Simulation summary

cubic Ge (germanium) [#227], interstitial N at the full screw dislocation core, Burgers vector 1/2⟨110⟩, line along ⟨110⟩, core structure: glide set, reconstructed with a double period, one defect per 16.1 Å of line by r2SCAN meta-GGA (remark: this method missed its lab check in Si) -> defect–dislocation binding energy for q = 0, positive for attraction 1.94 eV
reaction Hf(NH3)Cp2* → Hf(NH2)Cp2* + H* on Hf/N-terminated HfN(100) by harmonic transition-state theory on rev-vdW-DF2 (remark: this method missed its lab check on barriers; the barrier may be far too high, as the path may not begin at the reactant's lowest pose; DFT didn't follow the whole path) -> log10 of the forward rate constant in s⁻¹ at 200 °C 1.7, log10 of the forward rate constant in s⁻¹ at 300 °C 3.8, log10 of the forward rate constant in s⁻¹ at 400 °C 5.2, log10 of the reverse rate coefficient in s⁻¹ per surface site at 300 °C, for unit coverages of the reacting species -10.2
reaction Co(iPr-amd)2* → Co(CH3CH(CH2)NC(CH3)NCH(CH3)CH3)(iPr-amd)* + H* on Co/Si-terminated CoSi(100) precovered with 3.8 I per nm², 1.56 nm² cell, iPr-amd: N,N'-diisopropylacetamidinate by harmonic transition-state theory on rev-vdW-DF2 (remark: this method missed its lab check on clean surfaces' barriers; the barrier may be too high, as the path starts above the reactants' lowest state; the search may have missed a lower arrangement of the layer; may be too fast, as any rise to the separated fragments isn't counted) -> log10 of the forward rate constant in s⁻¹ at 200 °C 3.1, log10 of the forward rate constant in s⁻¹ at 300 °C 4.7, log10 of the forward rate constant in s⁻¹ at 400 °C 5.8
monoclinic (P21/c) HfO2 with Mg on 6.25% of the cation sites and Mo on 6.25% of the cation sites, stress-free, one quasi-random Hf28Mg2Mo2O64 cell by DFT (PBEsol) (remark: not checked against measurements) -> smallest of the three pseudocubic lattice parameters 5.080 Å, middle pseudocubic lattice parameter 5.156 Å, long-axis lattice parameter of the pseudocubic cell 5.256 Å
tetragonal InAlP2 [#115], point defect Ge_Al by DD-RSH-CAM (remark: a charge may not be stable; this method missed its lab check on levels) -> no-phonon line energy for hole trapping by the defect in charge state 0 2.00 eV, Franck-Condon shift dFC for capture of a hole by a center of charge 0 0.29 eV, average phonon energy ⟨ħω⟩ for hole trapping at a defect of charge 0 38 meV, lower bound on the Huang–Rhys factor S for hole capture in charge state 0 7.8, classical NMP hole-capture barrier (initial charge state 0) 2.49 eV, emission maximum assuming radiative hole capture by a center of charge 0 1.71 eV
θ-Al2O3 [C2/m], S migration by the interstitial mechanism, path: the lowest for long-range travel along one line, charge -2 by r2SCAN meta-GGA (remark: not checked against measurements) -> migration energy 1.75 eV, activation volume for migration (positive when the barrier increases with pressure) 1.8 Å^3, biaxial strain sensitivity of the activation energy for migration, (001) plane, tension positive -204 meV/%, slope of the hopping barrier versus tensile strain for uniaxial loading along [100] -181 meV/%
monoclinic gallium oxide, point defect As_i, charge +5, no free-carrier scattering, 1e20 defects/cm³, averaged over directions by HSE06 (partly with r²SCAN force constants) + T-matrix and Boltzmann transport (remark: the same calculation in r2SCAN missed its lab check on dopants that give free carriers; the defect's scattering is probably a little low) -> lattice thermal conductivity κL at 300 K with the defect modeled as a massless force-constant perturbation 10.2 W/m·K
4H-silicon carbide, (Sc_Si + C_i) complex, on the quasi-cubic site of Si, net spin 0 μB at charge +3 and 1 μB at charge +2 by HSE06 hybrid DFT (remark: the same atoms are lower as another defect; one charge is never the lowest (negative U); an unsure charge correction; such values missed their lab check) -> emission linewidth at 0 K for electron capture by the +3 charge state 0.46 eV
decomposition of surface-bound CHCHCHCHCHCH to surface-bound CHCHCHCCHCH and hydrogen adatom on Rh(100) by optB88-vdW//rev-vdW-DF2 (remark: not checked against measurements) -> surface reaction energy ΔE, each adsorbate in its own cell 0.03 eV
gaseous MnCp(CO)(NH3)⁺, sextet, cation of: ammine(carbonyl)(cyclopentadienyl)manganese by PBE0-D3(BJ)//ωB97X-D3(BJ) (remark: a ground state's spin is unsure) -> ΔE_elec (quartet − sextet) 0.25 eV
Al–N bond rupture by aqueous HF attack on the [Al(OH)3–NH2]⁻ cluster used to model AlN in alkali, 3 further explicit waters, etchant at 1 mol/L, a path on which the metal first binds the new group by PBE0-D3(BJ)/SMD//B3LYP-D4 (remark: this method missed its lab check; the metal has fewer neighbors than in many solids, so may react far more easily than its film; the metal may hold too few waters; ωB97M-V's barriers on metals are below measured ones) -> ΔG‡ at 25 °C (maximum rise in G from the reactants or any prior minimum) 12.7 kJ/mol
bare Ti(0001) slab, C atom (in C4H10NSi; bonded to 3 H and N; one of 2 alike) of reacted SiMe2(NMe2)2 (split into C4H10NSi (on Ti), 2 × H (on Ti) and C2H6N (on Ti)), coverage 0.84 per nm² by r²SCAN ΔSCF on r²SCAN+rVV10 geometries (remark: not checked against measurements; other products may be lower) -> initial-state part of the C 1s shift (relative to C bonded to 3 H and N in gaseous SiMe2(NMe2)2, after adding the adsorbate-free surface's work function) 1.43 eV
CN adlayer on Al-terminated Ni2Al3(10-11), 1.21 nm² cell by rev-vdW-DF2 (remark: not checked against measurements; the surface itself rearranges) -> mean energy of formation per adspecies at a surface density of 9.1 nm⁻², relative to CH4(g), NH3(g) and H2(g) 2.42 eV, mean energy of formation per adspecies at a surface density of 9.9 nm⁻², relative to CH4(g), NH3(g) and H2(g) 2.50 eV
slab of GaN with SiO2-covered polar faces, Ga atom (bonded to 4 N at 1.83 to 1.94 Å; 1.8 Å from the defect's centre; 1.6 Å into the GaN from the interface at the N face (000-1) of GaN) at an N dangling bond (backed by three Ga) (charge -1; 1.0 Å into the GaN from the interface at the N face (000-1) of GaN) in a stack by r²SCAN ΔSCF on HSE06 geometries (remark: atoms' shifts narrowly missed their lab check; one small model of the interface) -> Ga 2p core-level shift relative to the mean binding energy inside defect-free GaN -1.13 eV
B3 aluminum arsenide, (O_As + V_Al) complex, charge 0, C3v symmetry, local vibrational mode: the 5th highest of 5, 2-fold degenerate, in a phonon gap by r2SCAN meta-GGA (remark: its lab check passed, but had no case like this; the ground state's spin is unsure) -> harmonic wavenumber shift Δν on substituting ¹⁸O for ¹⁶O at the defect's oxygen site -1.9 cm⁻¹
zinc-blende GaP [F-43m], Rh on Ga's site, net spin 3 μB at charge -1 and 2 μB at charge -2 by DD-r²SCAN + one-dimensional multiphonon theory with HSE06 coupling (remark: from an extrapolated curve; such values missed their lab check badly, and real capture can be far faster) -> σn(T = 300 K) for direct multiphonon capture of an electron at a defect of charge -1 2.3e-18 cm²